Calculated properties

SiHI + H⁻ channel of DEA to gaseous SiH2I; CCSD(T)//ωB97X-D3(BJ) (remark: not checked against measurements); reaction threshold energy from thermochemistry at 0 K 1.77 eV
gas-phase dissociative electron attachment e⁻ + Si(SiMe3)F2 → SiF2 + SiMe3⁻; r2SCAN-D4//ωB97X-D3(BJ) (remark: not checked against measurements); reaction threshold energy from thermochemistry at 0 K 0.88 eV
OsOF2 + O⁻ channel of DEA to gaseous OsO2F2; CCSD(T)//ωB97X-D3(BJ) (remark: not checked against measurements; some of this molecule's thresholds have a large triples correction); reaction threshold energy from thermochemistry at 0 K 3.29 eV
gas-phase ion-pair formation e⁻ + tBu-amd → (CH3)3CNCNC(CH3)3⁺ + CH3⁻ + e⁻, parent molecule: the neutral radical of the N,N'-di-tert-butylacetamidinato ligand; ωB97M-V//ωB97X-D3(BJ) (remark: not checked against measurements); reaction threshold energy from thermochemistry at 0 K 8.82 eV
gas-phase EI fragmentation pathway SiClBr + e⁻ → SiCl + Br⁺ + 2e⁻; r2SCAN-D4//ωB97X-D3(BJ) (remark: not checked against measurements); reaction threshold energy from thermochemistry at 0 K 15.59 eV
the gas-phase dissociative ionization e⁻ + 1,3,5-C6H3F3 → C6H2F3⁺ (SMILES Fc1[c]c(F)cc(F)c1) + H + 2 e⁻, parent molecule: 1,3,5-trifluorobenzene; CCSD(T)//ωB97X-D3(BJ); reaction threshold energy from thermochemistry at 0 K 14.68 eV
gas-phase dissociative ionization e⁻ + InH(OiPr) → InH⁺ + OiPr + 2 e⁻; B2GP-PLYP-D3(BJ)//ωB97X-D3(BJ) (remark: not checked against measurements); reaction threshold energy from thermochemistry at 0 K 9.90 eV
gas-phase dissociative ionization e⁻ + Rh(acac) → Rh⁺ + acac + 2 e⁻, acac: acetylacetonato; ωB97M-V//ωB97X-D3(BJ) (remark: not checked against measurements; a ground state's spin is unsure; spin-contaminated; an atom's spin-orbit lowering may be too small); reaction threshold energy from thermochemistry at 0 K 10.57 eV